Simulation summary

gas-phase reaction Al(CH3O)(CH3)2 → AlH(CH3)2 + HCHO; ωB97M-V//PBE0-D3(BJ) (remark: this method missed its lab check on main-group barriers; the saddle lies below the separated products); activation enthalpy at 298 K (one step): 189.3 kJ/mol
amorphous InGaZnO4, Ga atom (bonded to 4 O; to 5 O without the defect; 3.53 Å from the defect) at an O vacancy holding two H (charge +2; as one H on metal and a hydroxyl; the missing O was bonded to 3 In and 1 Zn; nearest metals Zn at 1.7 Å, In at 2.2 Å, In at 2.3 Å, In at 2.5 Å and Zn at 3.0 Å); r2SCAN (remark: not checked against measurements; a learned potential made the glass; without the cell's charged background, about 0.2 eV higher per unit of positive charge; with the core hole its sign may differ); initial-state Ga 1s core-level binding energy shift relative to the Ga average in the defect-free film: 0.39 eV; initial-state ΔBE(Ga 1s) vs. the same atom without the defect: 0.28 eV
the reactant complex of the gas-phase reaction Si(OCH3)3(CH2CH2CH3) + Si(OH)(OSiH3)3 → Si(OCH3)2(CH2CH2CH3)(OSi(OSiH3)3) + CH3OH, singlet; second reactant: a molecular model of a lone silanol; surface modeled: silica; ωB97X-D3(BJ); interatomic distance R(Si-O) for the bond cleaved during the reaction: 1.65 Å; MBO of the Si–O bond that breaks in the reaction: 1.07; interatomic distance R(H-O) for the bond cleaved during the reaction: 0.98 Å; MBO of the H–O bond that breaks in the reaction: 0.90; d(Si–O) for the bond formed by the reaction: 3.72 Å; Mayer bond index of the Si-O bond that the reaction creates: 0.00
N₂O/Si(100)-(2×1)-H (one H bonded to each dimer atom), adsorbed as the whole molecule, 0.85 per square nanometre; r2SCAN+rVV10 (remark: at best metastable, as a reacted form is lower in r2SCAN+rVV10); E_def,surf: 0.00 eV; adsorbate strain energy (distortion/interaction analysis): 0.00 eV; adsorbate-slab interaction energy, excluding deformation energies: -0.18 eV; dispersion component of the adsorption energy from the nonlocal correlation functional: -0.12 eV; ΔZPVE upon adsorption: 0.01 eV; highest harmonic wavenumber of the adsorbate: 2339 cm⁻¹
amorphous In-Zn oxide (In:Zn = 1:3), O atom (bonded to 2 In and 2 Zn; 3.80 Å from the defect) at interstitial H (charge -1; as a hydroxyl; nearest metals Zn at 2.3 Å, Zn at 2.5 Å, Zn at 2.6 Å, In at 2.7 Å and Zn at 3.0 Å); r2SCAN (remark: not checked against measurements; a learned potential made the glass; it may ionize in a larger cell; metals trap two of the electrons, and in HSE06 such forms are almost never as stable as charge +1; without the cell's charged background, about 0.2 eV higher per unit of positive charge; with the core hole its sign may differ); initial-state O 1s core-level binding energy shift relative to the O average in the defect-free film: 0.02 eV; initial-state ΔBE(O 1s) vs. the same atom without the defect: -0.04 eV
GaN, H–Mn defect pair (Hᵢ–Mn_Ga), charge 0, C3v symmetry, local vibrational mode: the 3rd highest of 3, mostly of atoms other than the defect's H, in a phonon gap; HSE06 at r2SCAN's lattice (remark: its lab check passed, but had no case like this); ν_harm: 497 cm⁻¹
Al(C₂H₅)₃/RhAl(110) with mixed Al/Rh termination; rev-vdW-DF2; ΔZPVE on adsorption: 0 eV; total net Bader charge summed over the adsorbate atoms: 0.27 e; work function change upon adsorption at one adsorbate per 1.01 nm²: -0.46 eV; highest harmonic vibrational frequency of the adsorbate: 2990 cm⁻¹
AlHMe2 adsorbed on Ru(0001), with a full layer of H in fcc hollows, adsorbed as the whole molecule, 0.99 per square nanometre; vdW-DF2 (remark: not checked against measurements; counts from the monomer, though the vapour can be largely dimers; a bond of the surface opens); binding energy to the surface (negative if bound): -0.75 eV
IrSi in Pnma, #62, self-supporting film (orientation (100), thickness 0.83 nm), 9 atomic layers thick, terminated on each side by Si 1.00 Å above the next Ir plane before relaxation, current in the [010] direction at 300 K; RPBE on rescaled r2SCAN geometries (remark: not checked against measurements); ballistic-limit G/W (chemical potential shift Δμ = -0.2 eV): 7.44 G₀/nm; ballistic-limit G/W (chemical potential shift Δμ = -0.1 eV): 6.69 G₀/nm; ballistic-limit G/W (chemical potential shift Δμ = +0.1 eV): 5.94 G₀/nm; ballistic-limit G/W (chemical potential shift Δμ = +0.2 eV): 5.77 G₀/nm
P-doped amorphous SiO2 (PSG) with eight Si atoms for every P atom (simulation cell Si₃₂P₄O₇₄), one NH3 molecule; transition-state theory on r2SCAN+rVV10 (remark: not checked against measurements; the glass is a bond-switching model; uncertain by an order of magnitude or more; a real film may be far more permeable; in some cells a lower path may be missing); base-10 logarithm of the dilute-gas permeability P in mol/(m s Pa) at 200 °C, median across 5 cells: -18.4; base-10 logarithm of the dilute-gas permeability P in mol/(m s Pa) at 400 °C, median across 5 cells: -17.7; base-10 logarithm of the dilute-gas permeability P in mol/(m s Pa) at 900 °C, median across 5 cells: -16.9
anatase TiO₂ co-doped with 1 Pb substituting for Ti and 2 interstitial H per 8 formula units, energetically preferred among sampled configurations, mechanically free, P2 structure; r2SCAN+rVV10 (remark: not checked against measurements); average bond length at the Ti sites: 1.931 Å; shortest bond distance involving titanium: 1.820 Å; effective number of neighbours coordinating titanium: 5.6; largest titanium shift from the ideal position: 0.29 Å; average bond length at the Pb sites: 2.491 Å; shortest bond distance involving lead: 2.450 Å
gaseous B(SiH3), name: (silyl)boron; r2SCAN-D4//ωB97X-D3(BJ) (remark: not checked against measurements; a structure keeps a stray imaginary mode); vertical IP: 8.31 eV; IE_ad: 8.14 eV; vertical first electron affinity: 0.98 eV; AEA: 1.16 eV
SiO₂ (amorphous, Si-CH₃ coverage 4.1 nm⁻²), etch step (*O)2Si(CH3)2 + HF(g) + HF(g) → (*O)SiF(CH3)2 + *OH + HF(g) (HF breaking the Si-O back bond, with a second HF as the proton's relay), at the Si atom initially bonded to two O (1.64, 1.65 Å) and two C (1.84, 1.85 Å), 1.65 Å bond cleaved, 1.45 nm² surface cell; rev-vdW-DF2//r2SCAN+rVV10 (remark: not checked against measurements; a better way to the gas may need less; may include the release of crowding strain; one patch of a glass that a learned potential made; one site of one small amorphous model); energy required to desorb the volatile reaction product: 0.14 eV
unmodified molybdenum (110), ordered monolayer of the amine C12H27N (R-NH2 → RNH2*, R = dodecyl), packing density 4.77 molecules/nm², 1 per supercell; BEEF-vdW on rev-vdW-DF2 geometries (remark: this kind of calculation missed its lab check; such changes were mostly too negative); Φ_coated − Φ_uncoated: -2.64 eV
Ba₂TiO₄ (Ruddlesden-Popper), (001) film at +2% biaxial strain, space group Cmcm, the ideal Ruddlesden-Popper cell's axes a ≤ b; LDA (remark: not checked against measurements); a-axis lattice constant: 4.022 Å; b: 4.022 Å; lattice parameter c: 12.899 Å; cell volume divided by the number of formula units: 104.35 Å³; mean interoctahedral B–X–B bond angle: 175.7 deg
chlorine loss from Al(CH₃CH(CH₂)CH₃)2Cl* to give Al(CH₃CH(CH₂)CH₃)2* and Cl* on aluminum-terminated θ-CuAl₂(001); rev-vdW-DF2; Al-Cl separation at the saddle point for the dissociating bond: 3.21 Å; ν‡ (magnitude of the imaginary frequency, fixed slab): 48 cm⁻¹; net Bader charge of the adsorbate at the transition state: -0.72 e; ΔE_ZPE‡ for the forward reaction: -0.03 eV
Ir adatom on freestanding O-doped divacancy graphene with 4 O atoms substituted at the vacancy edge; HSE06+rVV10 on r2SCAN+rVV10 geometries (remark: not checked against measurements; a lower state that displaces an atom of the sheet isn't counted); permeation barrier across the sheet, referenced to the lowest-energy site: 2.02 eV
neutral Be atom interacting with a neutral V atom in vacuum, lowest-lying state found, central collision (b = 0), energy in the centre-of-mass frame; scalar-relativistic ωB97M-V (remark: not checked against measurements); apsis of the collision at 1000 eV: 0.2851 Å; apsis of the collision at 3000 eV: 0.1658 Å
amorphous In-Zn-O with In:Zn = 1:5, O atom (bonded to 2 In and 2 Zn; 3.99 Å from the defect) at interstitial H (charge -1; as a hydroxyl; nearest metals Zn at 2.4 Å, Zn at 2.5 Å, In at 2.6 Å, Zn at 2.7 Å and In at 2.9 Å); r2SCAN (remark: such values missed their lab check; a learned potential made the glass; it may ionize in a larger cell; metals trap two of the electrons, and in HSE06 such forms are almost never as stable as charge +1); ¹⁷O quadrupolar coupling constant C_Q: 4.16 MHz; quadrupolar asymmetry parameter η_Q: 0.73
Ge(100)(2×1)-Cl, one Cl atop each dimer atom, etch step (*Ge)2GeCl2 + Cl2(g) → (*Ge)GeCl3 + *GeCl (Cl2 breaking the Ge-Ge back bond; once the site has reacted with 1 Cl2), 1.28 nm² supercell; HSE06-D3(BJ)//r2SCAN+rVV10 with a ωB97M-V cluster correction (remark: not checked against measurements; includes the strain of a crowded layer); binding energy of the reactant on the surface before reaction (negative if bound): -0.23 eV; reaction energy relative to the separated reactants: -2.18 eV
amorphous WO₃ with an OH density of 4.1 nm⁻², as a model of native W oxide, reaction O-H* + MoOCl4 → O-MoCl4(OH)*, surface cell area 1.46 nm²; r2SCAN+rVV10 (remark: this method missed its lab check on barriers; one patch of a glass that a learned potential made; other bonds change too; the saddle may be that of another motion); E_a from the adsorbed state: 0.97 eV; ΔE_TS (vs. separated reactants): -0.01 eV
the gas-phase ion-pair formation e⁻ + GaMe(O2CH) → Ga(O2CH)⁺ + CH3⁻ + e⁻; PBE0-D3(BJ)//ωB97X-D3(BJ) (remark: not checked against measurements); reaction threshold energy from thermochemistry at 0 K: 10.39 eV
NaPd₃H₂ in Cmmm, #65, crystal structure from r2SCAN, cell edges c, a, b in order of increasing length; PBEsol; ballistic-limit conductance per cross-sectional area, current crossing the (111) plane: 0.597 ×10¹⁵ S/m²
amorphous SiBCN with 8% H (modelled as Si28B24N54C8H10), reaction B-C + H2O → B-OH + H-C of one molecule with one B-C bond, at one 1.64 Å bond picked for a low transition state and for a low product, with the attacked B bonded to 1 N and 2 C, and the leaving C to 2 B and 2 Si at angles of 91°, 117° and 121° to the bond; r2SCAN+rVV10 (remark: this method missed its lab check on reaction energies; the glass is a bond-switching model; this glass's gap and easiest reactions may be those of defects; the molecule splits at another bond first); ΔG_rxn (25 °C, each gas at 1 bar): -1.94 eV; ΔG_rxn (400 °C, each gas at 1 bar): -1.28 eV; ΔG_rxn (900 °C, each gas at 1 bar): -0.42 eV
ordered Hf₀.₅Zr₀.₅O₂ in Pc, #7, vacancy–Si defect pair (V_O–Si_Hf), ordered alloy, lowest-energy configuration for each charge state; HSE06 (remark: not checked against measurements); ΔE_f (q = 0) at a hydrostatic volume change ΔV/V_0 = -1.5%: 94 meV; ΔE_f (q = 0) at a hydrostatic volume change ΔV/V_0 = +1.5%: -109 meV; E_form(ε_biax = -2%) − E_form(ε_biax = 0), (001) plane, q = 0: 29 meV; E_form(ε_biax = +2%) − E_form(ε_biax = 0), (001) plane, q = 0: -172 meV; formation energy relative to the unstrained crystal at -1% strain under [100] uniaxial stress, defect charge 0: 32 meV; formation energy relative to the unstrained crystal at +1% strain under [100] uniaxial stress, defect charge 0: -46 meV
gaseous IrHF4; ωB97M-V//PBE0-D3(BJ) (remark: spin-orbit coupling is treated only roughly; a ground state's spin is unsure); energy of the BS singlet above the triplet: 9.2 kJ/mol
second transition state in the aqueous cleavage of the Ge-Ge bond of GeH(GeH3)F-GeH3 (a cluster model of germanium) by HF, 3 further explicit waters, etchant at 1 mol/L, associative path; at this point: Ge-Ge breaks; B3LYP-D4/C-PCM; interatomic distance r(Ge-Ge) for the bond to the departing group: 3.348 Å; imaginary frequency (absolute value): 31 cm⁻¹
gaseous Zn2(C6H14NO)2(Et)2 in the saturated vapor over solid Zn2(C6H14NO)2(Et)2 (C6H14NO has SMILES CC([O-])CCN(C)C), molecular crystal, sp. gr. P-1, Z(primitive) = 2; r2SCAN+rVV10//rev-vdW-DF2 (remark: the same calculation in rev-vdW-DF2 missed its lab check on differences between like compounds; melting and decomposition are ignored; the volume may be wrong, to judge by measurements); mole fraction at T(P_vap = 1 Torr): 1
SiHI₂(ads) → SiI₂(ads) + H(ads) on Si-terminated CoSi₂(111); harmonic transition-state theory on optB88-vdW//rev-vdW-DF2 (remark: the same calculation in rev-vdW-DF2 missed its lab check on barriers); log10 of the rate constant of the forward reaction in s⁻¹ at 200 °C: 9.3; log10 of the rate constant of the forward reaction in s⁻¹ at 300 °C: 9.9; log10 of the rate constant of the forward reaction in s⁻¹ at 400 °C: 10.3; log₁₀(k_−1/s⁻¹), reverse step, per site with θ = 1 for each reacting adsorbate, T = 300 °C: 8.5
interstitial H near the interface of nitrided SiO2 on the polar faces of 4H-SiC, 1.9 Å into the amorphous SiO2 from interface 1, the Si face, (0001), of 4H-SiC against nitrided SiO2, bonded to 1 N at charge +1, bonded to 1 Si at charge -1; HSE06 (remark: one site in one model; this method missed its lab check; includes rebonding); ΔQ (+1/-1): 4.3 amu^½ Å
(001)Si/HfO₂ structure, O atom (bonded to 3 Hf at 2.03 to 2.11 Å; 2.6 Å from the defect's centre; 5.2 Å into the amorphous HfO2 from the interface) at an O vacancy (charge 0; 4.2 Å into the amorphous HfO2 from the interface) in a stack; r2SCAN ΔSCF on HSE06 geometries (remark: atoms' shifts narrowly missed their lab check; one small model of the interface); O 1s CLS vs. the same atom with the defect absent: 0.01 eV
gas-phase ligand exchange Al(CH3CH(CH3)O)(CH3)2 + SiH2Cl2 → Al(CH3CH(CH3)O)(CH3)Cl + SiH2ClCH3; ωB97M-V//ωB97X-D3(BJ) (remark: not checked against measurements); ΔH_r(T = 298 K): -79.9 kJ/mol; Gibbs free energy of reaction at 100 °C and 1 bar: -73.4 kJ/mol; Gibbs free energy of reaction at 200 °C and 1 bar: -72.0 kJ/mol; Gibbs free energy of reaction at 300 °C and 1 bar: -70.7 kJ/mol; Gibbs free energy of reaction at 400 °C and 1 bar: -69.3 kJ/mol